{"compound": "MgO", "space_group": "Fm-3m", "system": "Ga on Mg's site next to Li on Mg's site, charge -1, spin 1/2, about C2v symmetry, nucleus: Mg with 6 O at 2.02 to 2.11 Å, 4.36 Å from the atom with the most spin, mean of 2 alike", "method": "PBEsol on HSE06 geometries", "remark": "this charge is never the stable one", "²⁵Mg quadrupolar coupling constant CQ [MHz]": -4.34, "∫(ρ↑ − ρ↓) dV over the atom's Voronoi cell [electrons]": 0.010}
{"compound": "low-cristobalite SiO2(101) (single-silanol coverage: 4.9 nm⁻²)", "system": "band of the O-H stretch of hydrogen-bonded OH bonded to Si (one mode per cell) at the reacting site after the step O-H* + Hf(OEt)4 → O-Hf(OEt)3* + EtOH, 1.6 nm² cell", "method": "PBEsol", "remark": "not checked against measurements; the product may have lower forms", "infrared intensity I⊥ (per cell, field perpendicular to the surface plane) [km/mol]": 410}
{"compound": "Sn_n cluster (n = 6) adsorbed on a 1T-phase PtSe2 monolayer", "system": "lowest form found, unreacted with the surface", "method": "HSE06+D3(BJ)//r2SCAN+rVV10", "remark": "the same calculation in r2SCAN+rVV10 missed its lab check", "average adatom–adatom binding energy per atom of the cluster, isolated-adatom reference (positive = attractive) [eV]": 1.23, "cohesive energy per atom of the adsorbed cluster, including its bonding to the surface, vs. free atoms (positive = bound) [eV]": 2.90, "fragmentation energy into adsorbed clusters of 4 and 2 atoms [eV]": 1.77}
{"compound": "cubic GaP", "system": "gallium antisite on the phosphorus site, charge 0, spin 1, about C3v symmetry, nucleus: Ga with 3 P at 2.33 to 2.36 Å and 1 Ga at 2.50 Å, 2.5 Å from the atom with the most spin, mean of 3 alike", "method": "r2SCAN on HSE06 geometries", "remark": "the ground state is unsure", "∫(ρ↑ − ρ↓) dV over the atom's Voronoi cell [electrons]": 0.195}